Calculated properties

Q: What does LAK on r²SCAN geometries give for an O atom (bonded to 1 In and 2 Ga; 2.94 Å from the defect) at an O vacancy holding two H (charge +2; as one H on metal and a hydroxyl; the missing O was bonded to 1 In and 2 Ga; nearest metals Ga at 1.8 Å, In at 2.1 Å, Ga at 2.2 Å, In at 3.3 Å and Ga at 3.6 Å) in amorphous indium-gallium oxide (1:2 In:Ga) (remark: such values missed their lab check; a learned potential made the glass; the structure isn't a minimum in HSE06)?
A: The ¹⁷O quadrupole coupling constant (C_Q) is 4.17 MHz.

Task: estimate the HSE06 on r²SCAN geometries result for an O atom (bonded to 1 In, 1 Ga and 1 Zn; 3.12 Å from the defect) at an O vacancy (charge 0; the missing O was bonded to 1 In and 3 Zn; nearest metals Zn at 1.6 Å, In at 1.7 Å, Zn at 1.8 Å, Zn at 2.8 Å and Zn at 3.3 Å) in a-InGaZnO4 (remark: such values missed their lab check; a learned potential made the glass; includes a lasting rearrangement of the glass).
Answer: ¹⁷O quadrupole coupling constant (C_Q) 3.60 MHz

Q: What does HSE06 on r²SCAN geometries give for an O atom (bonded to 2 In and 1 Ga; 3.11 Å from the defect) at an O vacancy holding two H (charge +2; as one H on metal and a hydroxyl; the missing O was bonded to 2 In and 2 Ga; nearest metals Ga at 1.8 Å, Ga at 2.2 Å, In at 2.4 Å, In at 2.5 Å and Zn at 3.5 Å) in amorphous 4:2:3 indium-gallium-zinc oxide (remark: such values missed their lab check; a learned potential made the glass; the sign means little, as η is near 1)?
A: The ¹⁷O quadrupole coupling constant (C_Q) is -2.44 MHz.

Q: What does r2SCAN give for an O atom (neighbours In at 2.04 Å (which has 5 O), In at 2.07 Å (4 O), In at 2.25 Å (4 O); 3.54 Å from the defect) at an O vacancy (charge 0; the missing O was bonded to 2 In and 1 Ga; nearest metals In at 1.8 Å, In at 2.3 Å, Ga at 2.6 Å, Ga at 3.0 Å and Ga at 3.3 Å) in amorphous 3:2:1 indium-gallium-zinc oxide (remark: such values missed their lab check; a learned potential made the glass; it may ionize in a larger cell)?
A: The ¹⁷O quadrupole coupling constant (C_Q) is 5.84 MHz and the EFG asymmetry parameter η is 0.54.

Q: What does r2SCAN give for an O atom (bonded to 3 In at 2.07 to 2.16 Å) in a-In2O3 (defect-free, melt-quenched sample 2) (remark: such values missed their lab check; a learned potential made the glass)?
A: The ¹⁷O quadrupole coupling constant (C_Q) is 3.86 MHz and the EFG asymmetry parameter η is 0.60.

Q: What does r2SCAN give for an O atom (bonded to 1 In and 3 Zn at 1.89 to 2.29 Å) in amorphous In-Ga-Zn oxide (In:Ga:Zn = 3:1:2) (defect-free, quenched sample 4) (remark: such values missed their lab check; a learned potential made the glass)?
A: The ¹⁷O quadrupole coupling constant (C_Q) is -3.88 MHz and the EFG asymmetry parameter η is 0.24.

Q: What does LAK on r²SCAN geometries give for an O atom (bonded to 4 Zn at 1.89 to 2.02 Å) in amorphous indium-zinc oxide (1:5 In:Zn) (defect-free, melt-quenched sample 2) (remark: such values missed their lab check; a learned potential made the glass)?
A: The ¹⁷O quadrupole coupling constant (C_Q) is -1.42 MHz.

Task: estimate the r2SCAN result for an O atom (of a hydroxyl; neighbours Ga at 1.87 Å (which has 5 O); H at 0.969 Å; 0.97 Å from the defect) at interstitial H (charge -1; as a hydroxyl; nearest metals Ga at 2.4 Å, Zn at 2.6 Å, In at 3.0 Å, Ga at 3.1 Å and Zn at 3.3 Å) in amorphous 1:3:2 indium-gallium-zinc oxide (remark: such values missed their lab check; a learned potential made the glass; metals trap two of the electrons, and in HSE06 such forms are almost never as stable as charge +1; includes a lasting rearrangement of the glass; the sign means little, as η is near 1).
Answer: ¹⁷O quadrupole coupling constant (C_Q) 7.10 MHz and EFG asymmetry parameter η 0.89

Q: What does LAK on r²SCAN geometries give for an O atom (bonded to 1 In and 3 Zn; 3.24 Å from the defect) at an O vacancy (charge +2; the missing O was bonded to 1 Ga and 2 Zn; nearest metals Zn at 2.4 Å, Zn at 2.5 Å, Ga at 3.0 Å, Zn at 3.6 Å and Zn at 3.6 Å) in amorphous In-Ga-Zn oxide (In:Ga:Zn = 1:1:2) (remark: such values missed their lab check; a learned potential made the glass)?
A: The ¹⁷O quadrupole coupling constant (C_Q) is 1.45 MHz.

Q: What does r2SCAN give for an O atom (bonded to 3 In and 1 Ga; 2.85 Å from the defect) at interstitial H (charge +1; as a hydroxyl; nearest metals In at 2.4 Å, In at 2.5 Å, In at 2.6 Å, Ga at 3.1 Å and In at 3.1 Å) in amorphous 3:1:1 indium-gallium-zinc oxide (remark: such values missed their lab check; a learned potential made the glass; the sign means little, as η is near 1)?
A: The ¹⁷O quadrupole coupling constant (C_Q) is -1.48 MHz and the EFG asymmetry parameter η is 0.92.

Task: estimate the r2SCAN result for an O atom (neighbours Ga at 1.88 Å (which has 4 O), Zn at 1.98 Å (4 O), Zn at 2.01 Å (5 O); 2.98 Å from the defect) at an O vacancy holding one H (charge +1; as H on metal; the missing O was bonded to 2 Ga and 1 Zn; nearest metals Ga at 1.7 Å, Zn at 1.8 Å, Ga at 3.0 Å, Zn at 3.5 Å and Zn at 3.5 Å) in amorphous gallium-zinc oxide (1:5 Ga:Zn) (remark: such values missed their lab check; a learned potential made the glass; includes a lasting rearrangement of the glass).
Answer: ¹⁷O quadrupole coupling constant (C_Q) 5.36 MHz and EFG asymmetry parameter η 0.30

Task: estimate the HSE06 on r²SCAN geometries result for an O atom (bonded to 2 In and 2 Ga at 1.92 to 2.28 Å) in amorphous indium-gallium oxide (1:1 In:Ga) (defect-free, melt-quenched sample 1) (remark: such values missed their lab check; a learned potential made the glass).
Answer: ¹⁷O quadrupole coupling constant (C_Q) -2.67 MHz